Simulation summary

According to LAK on r2SCAN geometries, an H atom (neighbours Zn at 1.67 Å (which has 3 O), Zn at 1.72 Å (3 O), In at 2.36 Å (5 O); nearest O at 2.71 and 2.72 Å) at an O vacancy holding one H (charge +1; as H on metal; the missing O was bonded to 1 In, 1 Ga and 2 Zn; nearest metals Zn at 1.9 Å, Zn at 1.9 Å, In at 2.3 Å, Ga at 2.9 Å and Ga at 3.6 Å) in amorphous multicomponent oxide with In, Ga and Zn cations in a mole ratio of 1:1:2 (remark: such values missed their lab check, which had only other elements; a learned potential made the glass) has a ²H QCC (C_Q) of 0.053 MHz and an EFG asymmetry parameter η of 0.73.
According to r²SCAN, an H atom (of a hydroxyl; nearest O at 0.966 and 2.45 Å; its O has Zn at 2.07 Å (which has 4 O), In at 2.16 Å (5 O), In at 2.20 Å (6 O)) at interstitial H (charge +1; as a hydroxyl; nearest metals Zn at 2.5 Å, Zn at 2.6 Å, In at 2.6 Å, In at 2.6 Å and Zn at 2.8 Å) in amorphous In-Zn mixed oxide with a molar In-to-Zn ratio of 1:2 (remark: such values missed their lab check, which had only other elements; a learned potential made the glass) has a ²H QCC (C_Q) of 0.301 MHz and an EFG asymmetry parameter η of 0.01.
According to r²SCAN, an H atom (neighbours Zn at 1.64 Å (which has 3 O), In at 1.83 Å (5 O); nearest O at 2.67 and 2.83 Å) at interstitial H (charge -1; as H on metal; nearest metals Zn at 1.6 Å, In at 1.8 Å, In at 3.2 Å, In at 3.4 Å and Ga at 3.5 Å) in amorphous multicomponent oxide with In, Ga and Zn cations in a mole ratio of 2:1:1 (remark: such values missed their lab check, which had only other elements; a learned potential made the glass; usually not the lowest form at this charge; includes a lasting rearrangement of the glass) has a ²H QCC (C_Q) of 0.081 MHz and an EFG asymmetry parameter η of 0.15.
According to HSE06 on r2SCAN geometries, an H atom (neighbours In at 1.78 Å (which has 4 O), In at 2.17 Å (5 O); nearest O at 2.44 and 2.71 Å) at an O vacancy holding two H (charge 0; as two H on metals; the missing O was bonded to 1 In, 1 Ga and 1 Zn; nearest metals Ga at 1.9 Å, Zn at 2.3 Å, In at 2.5 Å, Ga at 2.8 Å and Ga at 3.1 Å) in InGaZnO4 in the amorphous state (remark: such values missed their lab check, which had only other elements; a learned potential made the glass; includes a lasting rearrangement of the glass) has a ²H QCC (C_Q) of 0.058 MHz and an EFG asymmetry parameter η of 0.12.
According to HSE06 on r2SCAN geometries, an H atom (neighbours Ga at 1.72 Å (which has 3 O), In at 2.09 Å (4 O), In at 2.18 Å (5 O); nearest O at 2.45 and 2.48 Å; H at 2.08 Å) at an O vacancy holding two H (charge 0; as two H on metals; the missing O was bonded to 2 In and 2 Ga; nearest metals Ga at 1.7 Å, Ga at 2.2 Å, In at 2.4 Å, In at 2.4 Å and Zn at 3.6 Å) in amorphous In-Ga-Zn oxide (In:Ga:Zn = 4:2:3) (remark: such values missed their lab check, which had only other elements; a learned potential made the glass) has a ²H QCC (C_Q) of 0.054 MHz and an EFG asymmetry parameter η of 0.44.
According to HSE06 on r2SCAN geometries, an H atom (neighbours Zn at 1.65 Å (which has 3 O), In at 2.04 Å (5 O); nearest O at 2.54 and 2.66 Å) at interstitial H (charge -1; as H on metal; nearest metals Zn at 1.7 Å, In at 2.0 Å, Zn at 2.4 Å, Zn at 3.1 Å and Ga at 3.3 Å) in amorphous In-Ga-Zn oxide (In:Ga:Zn = 1:1:4) (remark: such values missed their lab check, which had only other elements; a learned potential made the glass; usually not the lowest form at this charge) has a ²H QCC (C_Q) of 0.055 MHz and an EFG asymmetry parameter η of 0.41.
According to r²SCAN, an H atom (neighbours Ga at 1.67 Å (which has 4 O), In at 2.08 Å (5 O); nearest O at 2.50 and 2.55 Å) at an O vacancy holding one H (charge -1; as H on metal; the missing O was bonded to 1 In and 3 Ga; nearest metals Ga at 1.5 Å, Ga at 2.1 Å, Ga at 2.1 Å, In at 2.3 Å and In at 3.5 Å) in amorphous In-Ga oxide (In:Ga = 1:5) (remark: such values missed their lab check, which had only other elements; a learned potential made the glass; metals trap two of the electrons, and in HSE06 such forms are almost never as stable as charge +1) has a ²H QCC (C_Q) of 0.074 MHz and an EFG asymmetry parameter η of 0.02.
At the LAK on r2SCAN geometries level, an H atom (of a hydroxyl; nearest O at 1.044 and 1.34 Å; its O has Zn at 1.93 Å (which has 4 O), In at 2.13 Å (6 O), In at 2.29 Å (5 O)) at interstitial H (charge -1; as a hydroxyl; nearest metals Zn at 2.3 Å, Ga at 2.4 Å, Ga at 2.4 Å, In at 2.8 Å and In at 2.9 Å) in amorphous multicomponent oxide with In, Ga and Zn cations in a mole ratio of 2:2:1 (remark: such values missed their lab check, which had only other elements; a learned potential made the glass; it may ionize in a larger cell; metals trap two of the electrons, and in HSE06 such forms are almost never as stable as charge +1) shows a ²H QCC (C_Q) of 0.110 MHz and an EFG asymmetry parameter η of 0.16.
According to LAK on r2SCAN geometries, an H atom (neighbours Zn at 1.75 Å (which has 4 O), In at 1.89 Å (5 O); nearest O at 2.52 and 2.62 Å) at an O vacancy holding two H (charge 0; as two H on metals; the missing O was bonded to 2 In and 1 Ga; nearest metals Ga at 1.8 Å, In at 2.1 Å, Zn at 3.0 Å, In at 3.2 Å and Zn at 3.4 Å) in amorphous multicomponent oxide with In, Ga and Zn cations in a mole ratio of 5:1:6 (remark: such values missed their lab check, which had only other elements; a learned potential made the glass; includes a lasting rearrangement of the glass) has a ²H QCC (C_Q) of 0.042 MHz and an EFG asymmetry parameter η of 0.77.
At the LAK on r2SCAN geometries level, an H atom (of a hydroxyl; nearest O at 1.003 and 1.59 Å; its O has Ga at 1.84 Å (which has 4 O), Ga at 2.10 Å (5 O)) at interstitial H (charge -1; as a hydroxyl; nearest metals Ga at 2.5 Å, Ga at 2.5 Å, Ga at 2.8 Å, Ga at 3.0 Å and Ga at 3.0 Å) in Ga2O3 in the amorphous state (remark: such values missed their lab check, which had only other elements; a learned potential made the glass; metals trap two of the electrons, and in HSE06 such forms are almost never as stable as charge +1; includes a lasting rearrangement of the glass) shows a ²H QCC (C_Q) of 0.184 MHz and an EFG asymmetry parameter η of 0.11.
According to LAK on r2SCAN geometries, an H atom (of a hydroxyl; nearest O at 0.969 and 2.31 Å; its O has Zn at 1.98 Å (which has 4 O), Zn at 2.05 Å (4 O), Zn at 2.21 Å (4 O)) at interstitial H (charge +1; as a hydroxyl; nearest metals Zn at 2.4 Å, Zn at 2.4 Å, Zn at 2.5 Å, Zn at 2.9 Å and Zn at 2.9 Å) in amorphous In-Zn mixed oxide with a molar In-to-Zn ratio of 1:3 (remark: such values missed their lab check, which had only other elements; a learned potential made the glass) has a ²H QCC (C_Q) of 0.293 MHz and an EFG asymmetry parameter η of 0.06.
At the HSE06 on r2SCAN geometries level, an H atom (of a hydroxyl; nearest O at 0.969 and 2.27 Å; its O has Zn at 2.03 Å (which has 4 O), In at 2.36 Å (6 O), In at 2.39 Å (6 O)) at interstitial H (charge +1; as a hydroxyl; nearest metals Zn at 2.4 Å, In at 2.7 Å, Ga at 2.8 Å, In at 2.8 Å and Zn at 3.0 Å) in amorphous multicomponent oxide with In, Ga and Zn cations in a mole ratio of 5:1:3 (remark: such values missed their lab check, which had only other elements; a learned potential made the glass) shows a ²H QCC (C_Q) of 0.297 MHz and an EFG asymmetry parameter η of 0.05.
At the r²SCAN level, an H atom (of a hydroxyl; nearest O at 0.994 and 1.74 Å; its O has Ga at 1.91 Å (which has 5 O), In at 2.23 Å (6 O), Zn at 2.24 Å (6 O)) at interstitial H (charge +1; as a hydroxyl; nearest metals Ga at 2.3 Å, Zn at 2.5 Å, In at 2.6 Å, In at 2.9 Å and Ga at 2.9 Å) in amorphous multicomponent oxide with In, Ga and Zn cations in a mole ratio of 1:3:6 (remark: such values missed their lab check, which had only other elements; a learned potential made the glass) shows a ²H QCC (C_Q) of 0.206 MHz and an EFG asymmetry parameter η of 0.06.
According to LAK on r2SCAN geometries, an H atom (of a hydroxyl; nearest O at 0.977 and 2.11 Å; its O has Ga at 1.87 Å (which has 4 O), In at 2.21 Å (6 O), Zn at 2.30 Å (5 O)) at interstitial H (charge +1; as a hydroxyl; nearest metals Ga at 2.4 Å, Zn at 2.7 Å, In at 2.7 Å, Ga at 2.8 Å and In at 3.0 Å) in amorphous multicomponent oxide with In, Ga and Zn cations in a mole ratio of 1:2:1 (remark: such values missed their lab check, which had only other elements; a learned potential made the glass) has a ²H QCC (C_Q) of 0.261 MHz and an EFG asymmetry parameter η of 0.06.
At the LAK on r2SCAN geometries level, an H atom (neighbours Ga at 1.70 Å (which has 4 O), In at 1.79 Å (5 O); nearest O at 2.39 and 2.43 Å) at an O vacancy holding one H (charge -1; as H on metal; the missing O was bonded to 2 In and 2 Ga; nearest metals In at 2.0 Å, In at 2.3 Å, Ga at 2.3 Å, Ga at 2.3 Å and In at 2.9 Å) in amorphous multicomponent oxide with In, Ga and Zn cations in a mole ratio of 3:2:1 (remark: such values missed their lab check, which had only other elements; a learned potential made the glass; it may ionize in a larger cell; metals trap two of the electrons, and in HSE06 such forms are almost never as stable as charge +1) shows a ²H QCC (C_Q) of 0.089 MHz and an EFG asymmetry parameter η of 0.18.
At the r²SCAN level, an H atom (of a hydroxyl; nearest O at 0.988 and 1.73 Å; its O has Zn at 1.97 Å (which has 4 O), In at 2.20 Å (6 O)) at interstitial H (charge +1; as a hydroxyl; nearest metals Zn at 2.4 Å, In at 2.6 Å, Ga at 2.7 Å, In at 3.1 Å and In at 3.1 Å) in amorphous multicomponent oxide with In, Ga and Zn cations in a mole ratio of 3:1:1 (remark: such values missed their lab check, which had only other elements; a learned potential made the glass) shows a ²H QCC (C_Q) of 0.223 MHz and an EFG asymmetry parameter η of 0.03.